First-principles data

Formula, Space group, System, Theory, Remark, Substitution energy [eV]
orthorhombic ordered SnS₁.₅Te₀.₅, Ima2, "N_S defect (site 1 of 2), substituted fraction x = 1/12", r²SCAN+D3(BJ), doubtful: it includes the strain energy of another functional's geometry, 2.37
Ge3Si, P3m1, "C substituting for Si (site 1 of 2), 1 in 8", SevenNet-l3i5 (machine-learned potential), -, 2.53
trigonal GeSi₃C₃Sn, P3m1, "In_Ge defect, substituted fraction x = 1/4", DFT (LDA), doubtful: it includes the strain energy of another functional's geometry, 0.56
Cu2Bi2Al2S3Cl8, P63/m, "Pb substituting for Bi, 1 in 4", PET-OMat-S (machine-learned potential), doubtful: it includes the strain energy of another functional's geometry, -0.36
tetragonal Ba₂ZrSnO₆, P4/mmm, "Nb_Zr defect, substituted fraction x = 1/4", MACE-MPA-0 (machine-learned potential), -, 1.41
cubic palladium monosilicide (PdSi), P2₁3, "As_Si defect, substituted fraction x = 1/16", DFT (r2SCAN), -, 0.32
rhombohedral SnGeSTe, R3m, "In_Ge defect, substituted fraction x = 1/7", DFT (LDA), doubtful: it includes the strain energy of another functional's geometry, -0.12
monoclinic ordered Hf₀.₅Zr₀.₅S₂, P2₁/m, "In_Zr defect, substituted fraction x = 1/4", DFT (r2SCAN), doubtful: it includes the strain energy of another functional's geometry, 4.93
orthorhombic ordered Ge₀.₀₆₂₅Si₀.₉₃₇₅, Amm2, "P_Si defect (site 10 of 11), substituted fraction x = 1/30", RPBE, doubtful: it includes the strain energy of another functional's geometry, 0.36
rhombohedral ordered Mg₀.₅Zn₀.₅Se, R3m, "Ag_Zn defect, substituted fraction x = 1/7", DFT (PBE), -, 1.99
orthorhombic ordered Ga₀.₇₅Al₀.₂₅P, Amm2, "In_Ga defect (site 2 of 2), substituted fraction x = 1/12", MACE-MPA-0 (machine-learned potential), -, 0.62
hexagonal Ni₂AsBi, P-6m2, "Pb_Bi defect, substituted fraction x = 1/8", DFT (PBE), doubtful: it includes the strain energy of another functional's geometry, 0.09